Calculated properties

According to PBEsol, GaHf2 (101) in I4/mcm, #140 (8.3 Å thin film) has a density of states within about 0.2 eV of the Fermi level of 0.982 states/eV per atom. According to PBEsol, the (10-10) surface of Zr2TiN3 in P-3m1 (10.9 Å film) has a mean distance to the nearest neighbour of 2.103 Å, a distance between the film's outermost nuclei of 9.706 Å and a shortest distance between two atoms of 1.916 Å. At the PBEsol level, Cd3F2Br2Cl2 in Fmmm, #69 shows a mean electron effective mass of 0.30 electron masses. At the PBEsol level, Ga2InP3 (110) in Cmc2_1, #36 (7.7 Å thin film) shows a computed smallest direct gap of 1.885 eV. According to SCAN, a nanosheet of CdCl2 in R-3m, #166 (2-layer) has a mean electron effective mass of 0.41 electron masses. At the PBE level, cinnabar-type HgTe (10-10) (13.7 Å thin film) shows a mean distance to the nearest neighbour of 2.752 Å, a distance between the film's outermost nuclei of 13.44 Å and a shortest distance between two atoms of 2.694 Å. At the r2SCAN+SOC level, tetragonal WSi2 (110) in I4/mmm, #139 (20.4 Å thin film) shows a density of states within about 0.2 eV of the Fermi level of 0.266 states/eV per atom. According to TPSS, Sb substituting for Ge in HfGeO4 in Cmmm (under -0.8% of biaxial strain in the (010) plane (on the ordered crystal's own axes), 1 in 4) (remark: doubtful: it includes the strain energy of another functional's geometry) has a substitution energy of 1.91 eV. According to r²SCAN, a substitutional Cl impurity at the N site (Cl_N) in MoTaCN in P-6m2, #187 (1 in every 8 substituted) (remark: doubtful: it includes the strain energy of another functional's geometry) has a substitution energy of 0.53 eV. According to MACE-MPA-0 (machine-learned potential), Y4S3O3 in Pnc2 has a highest zone-centre vibration of the computed cell of 513.3 cm⁻¹ and an energy of mixing from Y2O3 and Y2S3 in the Pbcn structure of 134.0 meV/atom. According to PBEsol, Zn2HgCdP2BrCl in Cm, #8 has a formation energy of -0.40 eV per atom. At the r²SCAN level, InSc2N3 (10-10) in P-3m1, #164 (5.6 Å thin film) shows a surface energy of 3.02 J/m². At the PBE level, a substitutional Ge impurity at the Al site (Ge_Al) (8-fold site) in Al2Co2Ti in I4mm, #107 (doped with 10% germanium) shows a density of states within about 0.4 eV of the Fermi level of 0.783 states/eV per atom. According to PBEsol, M'-TaLuO4 in P2/c, #13 has a formation energy of -3.40 eV per atom. At the r2SCAN+rVV10 level, Pb substituting for In in InTe in P63/mmc (1 in 16) (remark: doubtful: it includes the strain energy of another functional's geometry) shows a substitution energy of 1.11 eV. At the PBEsol level, a substitutional Sb impurity at the Ta site (Sb_Ta) (6-fold site) in NbTa2N3 in P-62c, #190 (1 in every 12 substituted) shows a lattice constant a of 5.213 Å, a lattice constant c of 5.857 Å, a mean distance from the doped site to its 6 nearest neighbours of 2.316 Å and a change in volume per atom of 2.282 %.